{"formula": "transition state of the gas-phase ligand exchange Ru(C2H5)Cp(CO)2 + GeH4 → RuHCp(CO)2 + GeH3CH2CH3", "case": "along the singlet reaction coordinate", "xc": "ωB97X-D3(BJ)", "incipient Ge–C bond distance [Å]": 2.26, "Ge–C Mayer bond order (forming bond)": 0.53}